* 4H-SiC (P63mc), Ga on Si's site next to interstitial F, 4H polytype, charge -1, spin 1/2, on the hexagonal site of Si, about C1 symmetry, nucleus: Si with 4 C at 1.83 to 1.89 Å, 1.83 Å from the atom with the most spin, mean of 2 alike: r2SCAN on HSE06 geometries (remark: this charge is never the stable one; the isotropic part lacks core polarization) Fermi-contact hyperfine coupling a for silicon-29 28.8 MHz, anisotropic part b of the silicon-29 hyperfine interaction (where A∥ = a + 2b) -0.86 MHz